DFT results

Calculations on B substituting for one Si atom in the topmost atomic layer of Si-terminated C54 TiSi2(111) (crystal axes a, b, c in order of increasing length) with r2SCAN+rVV10 on rescaled rev-vdW-DF2 geometries (remark: the same calculation in rev-vdW-DF2 missed its lab check on pure metals; the clean surface is partly reconstructed) yield a formation energy of substitutional B at the Si site relative to BH3(g) − 3/2 H2(g) and Si(s) of -0.24 eV and an impurity segregation energy, E(this site) − E(same site type 4.4 Å deep) of -0.65 eV.

Calculations on O in place of one Al atom in the top plane of the Al-terminated Al3Ta(110) surface (O relaxes off the site) with BEEF-vdW on rescaled rev-vdW-DF2 geometries (remark: the same calculation in rev-vdW-DF2 missed its lab check on pure metals) yield a substitution energy of O for Al (O referenced to gas-phase H2O minus H2, Al to solid Al) of 0.29 eV and an impurity segregation energy, E(this site) − E(same site type 5.3 Å deep) of -2.26 eV.

Calculations on one As-for-Si substitution 1.5 Å deep in CoSi2(111) with Si termination with RPBE on rescaled rev-vdW-DF2 geometries (remark: the same calculation in rev-vdW-DF2 missed its lab check on pure metals; the thin clean slab is slightly more stable with its upper planes slid) yield a formation energy of substitutional As at the Si site relative to AsH3(g) − 3/2 H2(g) and Si(s) of 0.41 eV and an impurity segregation energy, E(this site) − E(same site type 6.1 Å deep) of -0.03 eV.

Calculations on one P-for-Al substitution 5.7 Å deep in NiAl(100) with Al termination with BEEF-vdW on rescaled rev-vdW-DF2 geometries (remark: the same calculation in rev-vdW-DF2 missed its lab check on pure metals; the clean slab may be magnetic; run without spin, though it may be magnetic) yield a formation energy of substitutional P at the Al site relative to PH3(g) − 3/2 H2(g) and Al(s) of 1.09 eV.

With r2SCAN+rVV10 on rescaled rev-vdW-DF2 geometries, we obtain for Pt in place of one Ta atom 0.8 Å below the Si-terminated TaSi2(10-12) surface (remark: the same calculation in rev-vdW-DF2 missed its lab check on pure metals) a substitution energy of Pt for Ta relative to bulk Pt and bulk Ta of 0.29 eV and an impurity segregation energy, E(this site) − E(same site type 4.2 Å deep) of -1.54 eV.

Calculations on Ti on Ta's site in amorphous Ta2N (mean over sites) with RPBE on r2SCAN geometries (remark: not checked against measurements; a learned potential made the glass) yield an energy of substitution with Ti and Ta chemical potentials taken from the bulk elements of -0.90 eV.

Calculations on substitutional O at the Mo site 1.7 Å below the Si-terminated (10-11) surface of hexagonal MoSi2 (optimized geometry has O off its nominal site) with r2SCAN+rVV10 on rescaled rev-vdW-DF2 geometries (remark: the same calculation in rev-vdW-DF2 missed its lab check on pure metals; metastable, as the impurity lies lower away from the site) yield a substitution energy of O for Mo (O referenced to gas-phase H2O minus H2, Mo to solid Mo) of 1.88 eV and an impurity segregation energy, E(this site) − E(same site type 4.6 Å deep) of -1.47 eV.

Calculations on Si_Rh in the first atomic plane of stepped Rh(211) with BEEF-vdW on rescaled rev-vdW-DF2 geometries (remark: the same calculation in rev-vdW-DF2 missed its lab check on pure metals) yield a substitution energy of Si for Rh relative to bulk Si and bulk Rh of -2.08 eV and an impurity segregation energy, E(this site) − E(same site type 4.5 Å deep) of -0.93 eV.

Calculations on substitutional O at a lattice site 3.9 Å below the stepped Ru(10-15) surface (optimized geometry has O off its nominal site) with rev-vdW-DF2 (remark: this method missed its lab check on pure metals) yield a substitution energy of O for Ru (O referenced to gas-phase H2O minus H2, Ru to solid Ru) of 3.61 eV.

Calculations on W in place of one Si atom 2.1 Å below the Sc-terminated ScSi(010) surface (axes c < a < b, W relaxes off the site) with BEEF-vdW on rescaled rev-vdW-DF2 geometries (remark: the same calculation in rev-vdW-DF2 missed its lab check on pure metals; a host atom moved far off its site) yield a substitution energy of W for Si relative to bulk W and bulk Si of 3.22 eV.

With RPBE on r2SCAN geometries, we obtain for Ta on W's site in amorphous W2N (mean over sites) (remark: not checked against measurements; a learned potential made the glass) an energy of substitution with Ta and W chemical potentials taken from the bulk elements of -0.59 eV.

Calculations on one N atom filling a single Si vacancy in the uppermost plane of the Co/Si-terminated CoSi (100) facet (optimized geometry has N off its nominal site) with rev-vdW-DF2 (remark: this method missed its lab check on pure metals; the clean slab may be magnetic) yield a formation energy of substitutional N at the Si site relative to NH3(g) − 3/2 H2(g) and Si(s) of 2.64 eV.

Calculations on W_Si in NiSi2(111) (Si-terminated, top-plane site) (optimized geometry has W off its nominal site) with rev-vdW-DF2 (remark: this method missed its lab check on pure metals) yield a substitution energy of W for Si relative to bulk W and bulk Si of 1.16 eV and an impurity segregation energy, E(this site) − E(same site type 4.6 Å deep) of -0.35 eV.

Calculations on one Ge-for-Al substitution 4.7 Å deep in θ-CuAl2(001) with Al termination with rev-vdW-DF2 (remark: this method missed its lab check on pure metals; not fully relaxed; run without spin, though it may be magnetic) yield a substitution energy of Ge for Al relative to bulk Ge and bulk Al of 0.47 eV.

With RPBE on rescaled rev-vdW-DF2 geometries, we obtain for Cl in place of one Si atom 0.4 Å below the Si-terminated ZrSi2(021) surface (axes c < a < b) (remark: the same calculation in rev-vdW-DF2 missed its lab check on pure metals) a Cl-for-Si substitutional energy with μ(Cl) = E(HCl, gas) − ½E(H2, gas) and μ(Si) = E(solid Si) per atom of -0.61 eV and an impurity segregation energy, E(this site) − E(same site type 5.3 Å deep) of -2.90 eV.

With r2SCAN, we obtain for an Au atom occupying an Zr site in amorphous Ni50Zr50 (averaged over sites) (remark: not checked against measurements; a learned potential made the glass; only 2 sites gave a value) an energy of substitution with Au and Zr chemical potentials taken from the bulk elements of -0.44 eV.

Calculations on substitutional Hf at the Pt site 1.0 Å below the Si-terminated PtSi(011) surface (b < a < c setting) with r2SCAN+rVV10 on rescaled rev-vdW-DF2 geometries (remark: the same calculation in rev-vdW-DF2 missed its lab check on pure metals) yield a substitution energy of Hf for Pt relative to bulk Hf and bulk Pt of 0.75 eV and an impurity segregation energy, E(this site) − E(same site type 4.0 Å deep) of -0.04 eV.

Calculations on a substitutional Zn atom in the top layer of Mo(110) with rev-vdW-DF2 (remark: this method missed its lab check on pure metals) yield a substitution energy of Zn for Mo relative to bulk Zn and bulk Mo of -0.55 eV and an impurity segregation energy, E(this site) − E(same site type 4.4 Å deep) of -1.07 eV.

With rev-vdW-DF2, we obtain for Cu_Si in NiSi(010) (Ni/Si-terminated, site depth 1.6 Å) (b < a < c setting) (remark: this method missed its lab check on pure metals) a substitution energy of Cu for Si relative to bulk Cu and bulk Si of 1.30 eV and an impurity segregation energy, E(this site) − E(same site type 5.0 Å deep) of 0.04 eV.

Calculations on a substitutional W atom in the top layer of Pd(111) with BEEF-vdW on rescaled rev-vdW-DF2 geometries (remark: the same calculation in rev-vdW-DF2 missed its lab check on pure metals) yield a substitution energy of W for Pd relative to bulk W and bulk Pd of -0.23 eV and an impurity segregation energy, E(this site) − E(same site type 4.5 Å deep) of 0.92 eV.

With BEEF-vdW on rescaled rev-vdW-DF2 geometries, we obtain for Pt in place of one Al atom 2.1 Å below the Al/Ru-terminated RuAl(110) surface (remark: the same calculation in rev-vdW-DF2 missed its lab check on pure metals) a substitution energy of Pt for Al relative to bulk Pt and bulk Al of 1.74 eV and an impurity segregation energy, E(this site) − E(same site type 4.2 Å deep) of -0.07 eV.

With PBEsol on r2SCAN geometries, we obtain for an B atom occupying an Ta site in amorphous TaN (averaged over sites) (remark: not checked against measurements; a learned potential made the glass) an energy of substitution with B and Ta chemical potentials taken from the bulk elements of 1.85 eV.

With r2SCAN+rVV10 on rescaled rev-vdW-DF2 geometries, we obtain for Ga in place of one Al atom 2.2 Å below the Al/Rh-terminated RhAl(110) surface (remark: the same calculation in rev-vdW-DF2 missed its lab check on pure metals) a formation energy of substitutional Ga at the Al site relative to GaH3(g) − 3/2 H2(g) and Al(s) of -0.74 eV and an impurity segregation energy, E(this site) − E(same site type 4.3 Å deep) of -0.03 eV.

With BEEF-vdW on rescaled rev-vdW-DF2 geometries, we obtain for O_Ru in RuSi(110) (CsCl type, Ru/Si termination, depth 0.2 Å) (optimized geometry has O off its nominal site) (remark: the same calculation in rev-vdW-DF2 missed its lab check on pure metals) a substitution energy of O for Ru (O referenced to gas-phase H2O minus H2, Ru to solid Ru) of 1.12 eV and an impurity segregation energy, E(this site) − E(same site type 4.2 Å deep) of -2.78 eV.

With BEEF-vdW on rescaled rev-vdW-DF2 geometries, we obtain for substitutional C at a lattice site 0.7 Å below the stepped Ir(211) surface (optimized geometry has C off its nominal site) (remark: the same calculation in rev-vdW-DF2 missed its lab check on pure metals; metastable, as a structure with a displaced host atom lies over 1 eV lower) a ΔE_f(C_Ir) vs. CH4(g) − 2 H2(g) and solid Ir of 3.31 eV and an impurity segregation energy, E(this site) − E(same site type 4.6 Å deep) of -0.94 eV.

With BEEF-vdW on rescaled rev-vdW-DF2 geometries, we obtain for one N-for-Si substitution 4.5 Å deep in IrSi(011) with Si termination (indexed with b < a < c, N off-site after relaxation) (remark: the same calculation in rev-vdW-DF2 missed its lab check on pure metals) a formation energy of substitutional N at the Si site relative to NH3(g) − 3/2 H2(g) and Si(s) of 5.19 eV.

Calculations on P in place of one Pt atom 4.6 Å below the Pt(111) surface with BEEF-vdW on rescaled rev-vdW-DF2 geometries (remark: the same calculation in rev-vdW-DF2 missed its lab check on pure metals) yield a formation energy of substitutional P at the Pt site relative to PH3(g) − 3/2 H2(g) and Pt(s) of -0.33 eV.

Calculations on O in place of one Ta atom 2.2 Å below the Ta(110) surface (O relaxes off the site) with r2SCAN+rVV10 on rescaled rev-vdW-DF2 geometries (remark: the same calculation in rev-vdW-DF2 missed its lab check on pure metals) yield a substitution energy of O for Ta (O referenced to gas-phase H2O minus H2, Ta to solid Ta) of 0.42 eV and an impurity segregation energy, E(this site) − E(same site type 4.6 Å deep) of 0.07 eV.

With RPBE on rescaled rev-vdW-DF2 geometries, we obtain for one Ge-for-Al substitution 4.0 Å deep in Al3Ti(110) with Al termination (remark: the same calculation in rev-vdW-DF2 missed its lab check on pure metals) a substitution energy of Ge for Al relative to bulk Ge and bulk Al of -0.14 eV.

Calculations on a single silicon atom substituted into the aluminum lattice 2.4 Å beneath the (111) face with rev-vdW-DF2 (remark: this method missed its lab check on pure metals) yield a substitution energy of Si for Al relative to bulk Si and bulk Al of 0.42 eV and an impurity segregation energy, E(this site) − E(same site type 4.7 Å deep) of -0.05 eV.

With BEEF-vdW on rescaled rev-vdW-DF2 geometries, we obtain for a single silicon atom substituted into the tungsten lattice 4.4 Å beneath the (110) face (remark: the same calculation in rev-vdW-DF2 missed its lab check on pure metals) a substitution energy of Si for W relative to bulk Si and bulk W of 0.53 eV.

With rev-vdW-DF2, we obtain for Cu in place of one Ta atom 3.7 Å below the N-terminated ε-TaN(10-11) surface (remark: this method missed its lab check on pure metals) a substitution energy of Cu for Ta relative to bulk Cu and bulk Ta of 4.50 eV.